Simulation summary

Task: estimate the r²SCAN result for orthorhombic B2 Ru3 Ti1 [Pnma, no. 62].
Answer: mass density 9.23 g/cm^3, signed distance to the hull of all other phases (positive above) 40 meV/atom, cohesive energy 6.51 eV per atom and DOS at the Fermi level 0.52 per eV per atom

Task: estimate the r²SCAN result for tetragonal Ga2 O6 Si1 Zn1 [P4₂/nmc, no. 137].
Answer: mass density 5.37 g/cm^3, signed distance to the hull of all other phases (positive above) 73 meV/atom and cohesive energy 5.13 eV per atom

Q: What does r²SCAN give for orthorhombic Co2 Fe1 Pd2 Pt1 [Amm2, no. 38]?
A: The mass density is 12.01 g/cm^3, the signed distance to the hull of all other phases (positive above) is 83 meV/atom, the cohesive energy is 4.75 eV per atom and the DOS at the Fermi level is 0.41 per eV per atom.

Q: What does r²SCAN give for AlHf2O3 [P-1]?
A: The mass density is 9.05 g/cm^3, the signed distance to the hull of all other phases (positive above) is 88 meV/atom, the cohesive energy is 7.03 eV per atom and the DOS at the Fermi level is 0.12 per eV per atom.

Q: What does r²SCAN give for trigonal Hf4 La3 N3 [P3, no. 143]?
A: The mass density is 9.60 g/cm^3, the signed distance to the hull of all other phases (positive above) is 48 meV/atom, the cohesive energy is 6.30 eV per atom and the DOS at the Fermi level is 0.48 per eV per atom.

Task: estimate the r²SCAN+rVV10 result for tetragonal Cd2 Ga3 P3 Se2 [P-42m, no. 111].
Answer: mass density 4.93 g/cm^3, signed distance to the hull of all other phases (positive above) 43 meV/atom and cohesive energy 3.34 eV per atom

Task: estimate the r²SCAN result for rhombohedral In2 Li1 O6 Ru1 [R3, no. 146].
Answer: mass density 6.20 g/cm^3, signed distance to the hull of all other phases (positive above) 77 meV/atom and cohesive energy 4.56 eV per atom

Task: estimate the r²SCAN+rVV10 result for trigonal O2 S1 Zn3 [P3, no. 143].
Answer: mass density 5.10 g/cm^3 and signed distance to the hull of all other phases (positive above) 38 meV/atom

Task: estimate the r²SCAN+rVV10 result for AlSn2Se5F [C2/m].
Answer: mass density 5.29 g/cm^3, signed distance to the hull of all other phases (positive above) 44 meV/atom and cohesive energy 3.80 eV per atom

Q: What does r²SCAN+rVV10 give for orthorhombic F7 Ga1 Pd1 [C222₁, no. 20]?
A: The mass density is 5.11 g/cm^3, the signed distance to the hull of all other phases (positive above) is 54 meV/atom and the cohesive energy is 3.55 eV per atom.

Q: What does r²SCAN give for trigonal Ge1 Ir2 O6 [P-31m, no. 162]?
A: The mass density is 8.46 g/cm^3, the signed distance to the hull of all other phases (positive above) is 280 meV/atom, the cohesive energy is 4.87 eV per atom and the DOS at the Fermi level is 0.44 per eV per atom.

Task: estimate the r²SCAN result for tetragonal P1 Sb1 V6 [P4₂22, no. 93].
Answer: mass density 6.63 g/cm^3, signed distance to the hull of all other phases (positive above) 217 meV/atom, cohesive energy 4.53 eV per atom and DOS at the Fermi level 0.69 per eV per atom

Q: What does r²SCAN+rVV10 give for monoclinic Be1 N2 Sn2 [Pm, no. 6]?
A: The mass density is 6.44 g/cm^3, the signed distance to the hull of all other phases (positive above) is 51 meV/atom, the cohesive energy is 4.46 eV per atom and the DOS at the Fermi level is 0.09 per eV per atom.

Task: estimate the r²SCAN+rVV10 result for monoclinic As4 Ni4 Ti3 [Pm, no. 6].
Answer: mass density 7.14 g/cm^3, cohesive energy 5.01 eV per atom and DOS at the Fermi level 0.205 per eV per atom

Q: What does r²SCAN give for rhombohedral SrTiF₆ (strontium fluorotitanate) [R-3m, no. 166]?
A: The mass density is 4.01 g/cm^3, the signed distance to the hull of all other phases (positive above) is -72 meV/atom and the cohesive energy is 5.40 eV per atom.

Task: estimate the r²SCAN result for orthorhombic C3 P1 Y5 [Cmcm, no. 63].
Answer: mass density 4.89 g/cm^3, signed distance to the hull of all other phases (positive above) 12 meV/atom, cohesive energy 5.95 eV per atom and DOS at the Fermi level 0.23 per eV per atom

Task: estimate the r²SCAN+rVV10 result for tetragonal Mg5 N2 Te2 [P4/mmm, no. 123].
Answer: mass density 4.20 g/cm^3 and cohesive energy 3.52 eV per atom

Q: What does r²SCAN+rVV10 give for monoclinic Sc2 Te5 V1 [C2/c, no. 15]?
A: The mass density is 5.67 g/cm^3, the signed distance to the hull of all other phases (positive above) is 124 meV/atom and the cohesive energy is 4.22 eV per atom.

Task: estimate the r²SCAN result for rhombohedral Re1 Sc2 [R-3m, no. 166].
Answer: mass density 7.49 g/cm^3, signed distance to the hull of all other phases (positive above) 74 meV/atom, cohesive energy 5.32 eV per atom and DOS at the Fermi level 1.03 per eV per atom

Task: estimate the r²SCAN result for orthorhombic PrH₃ (praseodymium(III) hydride) [Imm2, no. 44].
Answer: mass density 5.68 g/cm^3 and signed distance to the hull of all other phases (positive above) 32 meV/atom
Experimentally, PrH3 (fcc, Fm-3m) has a density of 5.81 g/cm³.

Task: estimate the r²SCAN result for WCuSi [P4/nmm].
Answer: mass density 11.46 g/cm^3, signed distance to the hull of all other phases (positive above) 53 meV/atom, cohesive energy 5.61 eV per atom and DOS at the Fermi level 0.25 per eV per atom

Task: estimate the r²SCAN+rVV10 result for Cu2RuS3 [Pca21].
Answer: mass density 6.28 g/cm^3, signed distance to the hull of all other phases (positive above) 134 meV/atom and cohesive energy 4.38 eV per atom

Task: estimate the r²SCAN result for hexagonal In2 Mo3 N6 [P6₃/mcm, no. 193] (no spin).
Answer: mass density 7.98 g/cm^3, cohesive energy 4.91 eV per atom and DOS at the Fermi level 0.056 per eV per atom

Task: estimate the r²SCAN result for orthorhombic Bi2 F10 Rb2 Tl1 [Pmmm, no. 47].
Answer: mass density 6.32 g/cm^3 and cohesive energy 3.72 eV per atom

Q: What does r²SCAN give for AlV8N9 [R-3m]?
A: The mass density is 6.12 g/cm^3, the signed distance to the hull of all other phases (positive above) is 39 meV/atom, the cohesive energy is 6.02 eV per atom and the DOS at the Fermi level is 0.08 per eV per atom.

Q: What does r²SCAN+rVV10 give for orthorhombic La2 Sb3 V5 [Amm2, no. 38]?
A: The mass density is 6.47 g/cm^3, the signed distance to the hull of all other phases (positive above) is 47 meV/atom, the cohesive energy is 4.83 eV per atom and the DOS at the Fermi level is 0.44 per eV per atom.

Task: estimate the r²SCAN+rVV10 result for triclinic Bi2 Ta1 Ti1 [P-1, no. 2].
Answer: mass density 11.94 g/cm^3, signed distance to the hull of all other phases (positive above) 40 meV/atom, cohesive energy 4.70 eV per atom and DOS at the Fermi level 0.55 per eV per atom

Q: What does r²SCAN give for α-MnAs [P63/mmc]?
A: The mass density is 6.22 g/cm^3, the signed distance to the hull of all other phases (positive above) is -66 meV/atom, the cohesive energy is 3.50 eV per atom and the DOS at the Fermi level is 0.40 per eV per atom.
Measurements on it find a density of 6.3 g/cm³.

Task: estimate the r²SCAN+rVV10 result for trigonal Cr2 O6 Te1 [P-31m, no. 162].
Answer: mass density 6.11 g/cm^3 and cohesive energy 4.90 eV per atom

Task: estimate the r²SCAN result for monoclinic Sc1 Ta3 [Pm, no. 6].
Answer: mass density 12.66 g/cm^3, signed distance to the hull of all other phases (positive above) 180 meV/atom, cohesive energy 6.80 eV per atom and DOS at the Fermi level 1.01 per eV per atom

Task: estimate the r²SCAN result for orthorhombic Fe1 Ir1 V2 [Cmcm, no. 63].
Answer: mass density 11.12 g/cm^3 and cohesive energy 5.55 eV per atom

Q: What does r²SCAN give for α-BeCl2 [Ibam]?
A: The mass density is 1.87 g/cm^3, the signed distance to the hull of all other phases (positive above) is 9 meV/atom and the cohesive energy is 3.77 eV per atom.
Measurements on BeCl2 (Ibam) find a density of 1.9 g/cm³ (orthorhombic). Measurements on BeCl2 (phase not stated) find a cohesive energy of 1058.1 kJ/mol (298 K, enthalpy of atomisation at 298.15 K).